Si3Ge (P-4m2) with a substitutional Al concentration of 1.9×10²⁰/cm³ (1.56% of Ge lattice sites), ordered alloy supercell, periodic charge-neutral doping, pristine r2SCAN lattice constants, SOC not included
functional: r²SCAN
remark: not checked against measurements
rigid-band EV − EF of the undoped host at the same hole density: 0.124 eV
electronic density of states at EF from the undoped band structure, held rigid with the same number of valence band holes: 2.6e+21 per eV per cm³

Si3Ge (P-4m2) with a substitutional Al concentration of 3.8×10²⁰/cm³ (1.04% of Si lattice sites), ordered alloy, periodic array of neutral dopants, site beside 2 Si and 2 Ge, at the undoped r2SCAN lattice, site symmetry mm2, no spin-orbit coupling
functional: LAK on r2SCAN geometries
remark: not checked against measurements; another form is close in energy, and other methods may prefer it
rigid-band EV − EF of the undoped host at the same hole density: 0.182 eV
electronic density of states at EF from the undoped band structure, held rigid with the same number of valence band holes: 3.4e+21 per eV per cm³

2H-MoS2 (P63/mmc) with Ta on 2% of the Mo sites (3.7×10²⁰ cm⁻³), bulk layered crystal, periodic array of neutral dopants, at the undoped r2SCAN+rVV10 lattice, no spin-orbit coupling
functional: LAK on r2SCAN+rVV10 geometries
remark: not checked against measurements
rigid-band EV − EF of the undoped host at the same hole density: 0.243 eV
electronic density of states at EF from the undoped band structure, held rigid with the same number of valence band holes: 2.3e+21 per eV per cm³

InP (F-43m) with Cd on 6.25% of the In sites (1.2×10²¹ cm⁻³), periodic array of neutral dopants, at the undoped r2SCAN+rVV10 lattice, no spin-orbit coupling
functional: TASK on r2SCAN geometries
remark: not checked against measurements
depth of the Fermi level below the VBM (pristine host, same hole density, compensating jellium): 0.283 eV

2H-WS2 (P63/mmc) with P on 6.25% of the S sites (2.3×10²¹ cm⁻³), bulk layered crystal, periodic array of neutral dopants, at the undoped r2SCAN+rVV10 lattice, no spin-orbit coupling
functional: r2SCAN on r2SCAN+rVV10 geometries
remark: not checked against measurements
rigid-band EV − EF of the undoped host at the same hole density: 0.729 eV
electronic density of states at EF from the undoped band structure, held rigid with the same number of valence band holes: 9.6e+21 per eV per cm³

Ga-doped Si (Fd-3m, 9.2×10²⁰ cm⁻³, 1.85 at.% substitutional Ga), periodic dopants in charge state q = 0, undoped lattice parameters from r2SCAN, w/o SOC
functional: HSE06 on r2SCAN geometries
remark: not checked against measurements
rigid-band EV − EF of the undoped host at the same hole density: 0.283 eV
electronic density of states at EF from the undoped band structure, held rigid with the same number of valence band holes: 5.1e+21 per eV per cm³

Si3Ge (P-4m2) with In on 0.694% of the Si sites (2.5×10²⁰ cm⁻³), ordered alloy, periodic array of neutral dopants, site beside 2 Si and 2 Ge, at the undoped r2SCAN lattice, site symmetry mm2, no spin-orbit coupling
functional: r²SCAN
remark: not checked against measurements; another form is close in energy, and other methods may prefer it; the Fermi level is uncertain
εv − εF: 0.165 eV
E_CBM − EF: 0.639 eV

GaN (P63mc) at a doping level of 1.2×10²¹ cm⁻³ (2.78% substitution of Ga by Zn), periodic dopants in charge state q = 0, undoped lattice parameters from r2SCAN, w/o SOC
functional: r²SCAN
remark: not checked against measurements
εv − εF: 0.123 eV
E_CBM − EF: 2.368 eV

2H-WS2:N (P63/mmc, [N] = 5.7×10²⁰ cm⁻³, 1.56% of S sites), periodically doped bulk layered solid, neutral dopants, cell held at the pristine r2SCAN+rVV10 size and shape, no spin-orbit interaction
functional: r2SCAN on r2SCAN+rVV10 geometries
remark: not checked against measurements
εv − εF: 0.261 eV
E_CBM − EF: 1.322 eV

heavily thallium-doped silicon (Fd-3m, 3.12% of sites substituted, 1.5×10²¹ cm⁻³), periodic dopants in charge state q = 0, undoped lattice parameters from r2SCAN, w/o SOC
functional: TASK on r2SCAN geometries
remark: not checked against measurements
rigid-band EV − EF of the undoped host at the same hole density: 0.445 eV
electronic density of states at EF from the undoped band structure, held rigid with the same number of valence band holes: 5.7e+21 per eV per cm³

Si-doped InAs (F-43m, 6.25% of As sites substituted, 1.1×10²¹ cm⁻³), periodically repeated neutral impurity, at the pure host's r2SCAN+rVV10 lattice constants, SOC not included
functional: HSE06 on r2SCAN geometries
remark: not checked against measurements
rigid-band EV − EF of the undoped host at the same hole density: 0.295 eV
electronic density of states at EF from the undoped band structure, held rigid with the same number of valence band holes: 6e+21 per eV per cm³

Al-doped Ge (Fd-3m, 8.1×10²⁰ cm⁻³, 1.85 at.% substitutional Al), non-SOC calculation, ordered array of neutral impurities, host at its undoped r2SCAN lattice constants, conduction band edge defined at L
functional: TASK on r2SCAN geometries
remark: not checked against measurements
εv − εF: 0.387 eV
E_CBM − EF: 1.160 eV